Compound & Symmetry & Case & Method & Remark & E$_{form}$ [eV] \\
\hline
cubic InP & F$\bar{4}$3m, #216 & neutral O$_{\mathrm{i}}$, 32-atom cell, In-rich & DFT (PBEsol) & - & -1.28 \\
Na$_{6}$PBi & P$\bar{6}$m2, #187 & neutral V$_{\mathrm{Na}}$ (3-fold site), 24-atom cell, from the pure elements & DFT (PBEsol) & - & 1.16 \\
Mg$_{4}$CdZnO$_{6}$ & P$\bar{3}$m1, #164 & neutral Cd$_{\mathrm{Mg}}$ (site 2 of 2), 48-atom cell, from the pure elements & DFT (PBE) & doubtful: it includes the strain energy of another functional's geometry & 4.24 \\
NbW2S6 & - & neutral S vacancy (next to 1 Nb and 2 W) in a sheet, 27-atom cell, from the pure elements & MACE-MPA-0 (machine-learned potential) & - & 2.81 \\
alpha-cristobalite SiO$_{2}$ & P4$_{1}$2$_{1}$2, #92 & neutral O$_{\mathrm{i}}$, 24-atom cell, O-rich & DFT-LDA & doubtful: it includes the strain energy of another functional's geometry & 1.48 \\
HfZr & P$\bar{6}$m2, #187 & neutral V$_{\mathrm{Hf}}$, 36-atom cell, Hf-rich & DFT (PBE) & - & 2.22 \\
SiAl$_{7}$ & P4/mmm, #123 & neutral Al$_{\mathrm{Si}}$, 32-atom cell, Si-rich & r2SCAN meta-GGA & - & -0.63 \\
GeSiO$_{4}$ & P$\bar{4}$2$_{1}$m, #113 & neutral Ge$_{\mathrm{Si}}$, 24-atom cell, from the pure elements & PBEsol+D3(BJ) & doubtful: it includes the strain energy of another functional's geometry & 3.03 \\
Ni$_{4}$GeSi$_{3}$ & Pm, #6 & neutral V$_{\mathrm{Si}}$ (next to 6 Ni and 2 Si), 32-atom cell, from the pure elements & DFT (PBEsol) & doubtful: it includes the strain energy of another functional's geometry & 2.44 \\
corundum (Al$_{2}$O$_{3}$) & - & neutral V$_{\mathrm{Al}}$, 40-atom cell, O-rich & DFT (PBE) & - & 4.11 \\
TiSn$_{3}$S$_{7}$Se & - & neutral Se$_{\mathrm{S}}$ (site 3 of 5) in a sheet, 36-atom cell, from the pure elements & SCAN & doubtful: it includes the strain energy of another functional's geometry & 0.22 \\
SiGe$_{5}$N$_{8}$ & Pm, #6 & neutral Cu$_{\mathrm{i}}$, 28-atom cell, from the pure elements & PBE+D3(BJ) & doubtful: it includes the strain energy of another functional's geometry & 2.73 \\
CoNiSi$_{4}$ & P4/mmm, #123 & neutral Co$_{\mathrm{Ni}}$, 24-atom cell, from the pure elements & MACE-MPA-0 (machine-learned potential) & - & -0.36 \\
InSbSeTe2 & Cm & neutral Sb vacancy (site 1 of 2), 30-atom cell, from the pure elements & PBE+D3(BJ) & - & 1.99 \\
Ge$_{2}$SiN$_{4}$ & Cc, #9 & neutral V$_{\mathrm{N}}$ (site 3 of 4), 28-atom cell, from the pure elements & SevenNet-l3i5 (machine-learned potential) & - & 2.49 \\
Sc$_{2}$YAlO$_{6}$ & Cm, #8 & neutral V$_{\mathrm{Sc}}$ (site 1 of 2), 30-atom cell, from the pure elements & MACE-MPA-0+D3(BJ) (machine-learned potential) & - & 10.31 \\
Al$_{2}$TeSe & - & neutral Se$_{\mathrm{Te}}$ in a sheet, 36-atom cell, from the pure elements & DFT-LDA & doubtful: it includes the strain energy of another functional's geometry & -0.79 \\
CdHgPI & Pmm2, #25 & neutral P$_{\mathrm{I}}$, 32-atom cell, from the pure elements & DFT (PBEsol) & - & 2.90 \\
MgZnO$_{2}$ & P3m1, #156 & neutral V$_{\mathrm{O}}$ (next to 3 Mg and 1 Zn), 36-atom cell, from the pure elements & DFT (PBE) & - & 5.23 \\
Mg$_{2}$ZrTiS$_{6}$ & R3, #146 & neutral V$_{\mathrm{Mg}}$ (site 2 of 2), 40-atom cell, from the pure elements & r2SCAN meta-GGA & - & 5.47 \\
Rh3IrO8 & C2/m & neutral O vacancy (site 3 of 3), 24-atom cell, from the pure elements & optB88-vdW & doubtful: it includes the strain energy of another functional's geometry & 3.04 \\
Si$_{6}$Ge$_{3}$CSn$_{2}$ & P1, #1 & neutral V$_{\mathrm{Ge}}$ (next to 1 C), 36-atom cell, from the pure elements & DFT (PBEsol) & - & 0.84 \\
GaAl$_{2}$Sb$_{3}$ & P3m1, #156 & neutral V$_{\mathrm{Sb}}$ (next to 1 Al and 3 Ga), 24-atom cell, from the pure elements & DFT (PBE) & - & 2.68 \\
rhombohedral graphite (C) & - & neutral Li$_{\mathrm{i}}$, under -0.75% of biaxial strain in the (0001) plane, 32-atom cell, from the pure elements & r²SCAN+rVV10 & doubtful: it includes the strain energy of another functional's geometry & 0.07 \\